Calculated properties

tetragonal (P42/nmc) HfO2 with Bi on 6.25% of the cation sites and compensating vacancies on 1.56% of the O sites, stress-free, one quasi-random Hf30Bi2O63 cell by r2SCAN+rVV10 (remark: the tetragonal cell is distorted, and is tetragonal only on average) => effective coordination number of Bi 6.5, mean bond length around Bi 2.334 Å, effective coordination number of Hf 6.6, mean bond length around Hf 2.133 Å, effective coordination number of O 3.4, mean bond length around O 2.141 Å
polar orthorhombic (Pca21) ZrO2 with Bi on 6.25% of the cation sites and compensating vacancies on 1.56% of the O sites, stress-free, one quasi-random Zr30Bi2O63 cell by r2SCAN+rVV10 => effective coordination number of Bi 6.1, mean bond length around Bi 2.306 Å, effective coordination number of Zr 6.6, mean bond length around Zr 2.145 Å, effective coordination number of O 3.3, mean bond length around O 2.149 Å